Compound; Case; Functional; Remark; Spectral width of the emission at T = 0 K (h⁺ capture, initial q = -2) [eV]
GaN (gallium nitride); O_i, M_tot = 1 μ_B at q = -1, M_tot = 0 μ_B at q = -2, metastable state at q = -1; DFT-r2SCAN; "one charge is never the lowest (negative U); such values missed their lab check"; 0.33